Computed values

[optB86b-vdW on r2SCAN geometries] Mo2N (space group I41/amd), interstitial V (remark: not checked against measurements; the host's order may not be its lowest; the perfect host can distort, which makes this less sure): solution energy of V relative to bulk V = 4.54 eV
[ωB97X-D3(BJ)] gas-phase silylation reaction Ta(N(CH₃)₂)5 + Si₂H₆ → Ta(N(CH₃)₂)4(SiH₃) + SiH₃N(CH₃)₂: reaction entropy ΔSr (298 K, 1 bar) = 32.9 J/(mol K), reaction zero-point energy change ΔE_ZPE = 2.6 kJ mol⁻¹
[PBEsol] substitutional P–V_Al pair diffusion along the Σ3 (111)[11̄0] symmetric tilt grain boundary in CsCl-type RhAl (remark: not checked against measurements): Em along [11̄0] = 1.74 eV, Em along [112̄] = 1.74 eV, lowest-direction migration energy relative to bulk = -0.60 eV, migration barrier in the easiest direction minus the bulk's, plus the segregation energy = -2.51 eV
[HSE06] BN (space group F-43m), S on N's site next to interstitial H, charge +1, spin 1/2, about Cs symmetry, nucleus: S with 4 B at 1.72 to 1.80 Å, part of the defect, 1.72 Å from the atom with the most spin (remark: this charge is never the stable one): ³³S nuclear quadrupole coupling constant = -3.40 MHz, ηQ = 0.04, net spin within the atom's Voronoi cell = 0.035 electrons, net s-electron spin within the atom's projector augmented-wave sphere = -0.003 electrons, spin-up minus spin-down p occupation in the atom's PAW sphere = -0.015 electrons, atomic d spin population ρd (PAW sphere) = 0.044 electrons
[HSE06] wurtzite aluminium nitride, nearest-neighbor Ti_Al–Zn_Al pair, lowest formation energy configuration for each q (remark: not checked against measurements): formation energy relative to the unstrained crystal at -1.5% hydrostatic volume strain, defect charge 0 = 127 meV, formation energy relative to the unstrained crystal at +1.5% hydrostatic volume strain, defect charge 0 = -124 meV, change in defect formation energy at -2% biaxial strain in the (001) plane for charge state 0 = 297 meV, change in defect formation energy at +2% biaxial strain in the (001) plane for charge state 0 = -318 meV, formation energy at -1% strain under [100] uniaxial stress relative to the unstrained crystal, charge state 0, energetically most favourable orientation = 52 meV, formation energy at +1% strain under [100] uniaxial stress relative to the unstrained crystal, charge state 0, energetically most favourable orientation = -57 meV
[DD-PBE0 on HSE06 geometries] rutile stannic oxide, Bi_Sn center, charge 0, spin 1/2, about D2h symmetry, nucleus: Sn with 6 O at 2.04 to 2.07 Å, 3.76 Å from the atom with the most spin, mean of 4 alike: net spin within the atom's Voronoi cell = 0.003 electrons
[rev-vdW-DF2] AlH₂* dissociation to AlH* + H* on the (110) face of Al-terminated D0₂₃ (ZrAl3-type) ZrAl₃ (remark: this method puts whole depositions too far uphill): reaction energy with each species adsorbed separately = 0.02 eV
[PBEsol] aminated monoclinic HfO₂(001) with 3.8 bridging NH₂ and 3.8 bridging OH per square nanometre, band of the bend of OH bonded to two Hf (the 2nd highest in wavenumber of 3 such; one mode per cell) at the reacting site after the step N-H* + MoO2Cl2 → N-MoO2Cl* + HCl, lateral cell size 1.1 nm² (remark: not checked against measurements; the product may have lower forms; rough, from few k-points): in-plane IR intensity per cell (x + y) = 140 km/mol